At the r2SCAN+U level, Mg4Mn5Te3O18 (space group C2/c) shows a magnetization M of 0.00 μB per atom. According to r2SCAN+U, Cs1 F6 Sc1 V1 (space group Imma, No. 74) has a VB effective density of states at 300 K of 2.7e+20 cm⁻³ and a spacing between the uppermost valence band and the next one of like spin of 0.18 eV. According to DFT (r2SCAN), ScMgAuIn (space group F-43m) has an avg. Bader vol. (Sc) of 11.9 Å3, an avg. Bader vol. (Mg) of 6.2 Å3, an avg. Bader vol. (Au) of 32.2 Å3 and an avg. Bader vol. (In) of 29.3 Å3. According to hybrid DFT (HSE06), NaInSe2 (space group R-3m) has a theoretical smallest direct gap of 2.11 eV and a theoretical band gap including spin-orbit coupling of 1.80 eV. According to DFT (r2SCAN), Rh6 V1 Zr1 (space group P4/mmm, No. 123) has a cell volume per atom of 14.3 A^3/atom. According to r2SCAN+rVV10, Br2 I2 K2 Pd1 (space group Pmm2, No. 25) has an n-type DOS effective mass of 0.97 m₀, an effective density of states in the conduction band at 300 K of 2.4e+19 cm⁻³, a ΔE to next CB of 4.26 eV, a valence-band hole effective mass of 1.8 m₀, an effective hole mass for density of states calculations of 3.0 m₀ and a VB effective density of states at 300 K of 1.3e+20 cm⁻³. At the DFT (r2SCAN) level, Cu1 Ga4 La2 Ni3 (space group P4̄m2, No. 115) shows an interband ε2 at 0.5 eV of 84, an interband ε2 at 0.75 eV of 49, an interband ε2 at 1 eV of 36, an interband ε2 at 1.25 eV of 21, an interband ε2 at 1.5 eV of 21 and an interband ε2 at 2 eV of 13. At the DFT (r2SCAN) level, Pb1 Y1 Zr2 (space group Cmcm, No. 63) shows a volume-specific absorption cross-section σ_abs/V of a small sphere in H₂O (400–700 nm) of 15 μm²/μm³ and a volume-specific absorption cross-section σ_abs/V of a small sphere in H₂O (700–1350 nm) of 4.8 μm²/μm³.